DFT results

formula; functional; remark; energy difference between substitutional F and the most stable state of F there [eV]; energy of the F–vacancy pair on the Rh lattice sites above the F ground-state configuration there [eV]; excess energy of F on an interstitial site over the most favorable F configuration there [eV]
migration of F atoms along the symmetric Σ7 [-111] tilt grain boundary on the (321) plane in fcc Rh; RPBE; the same calculation in r2SCAN missed its lab check; 0.00; 0.28; 0.70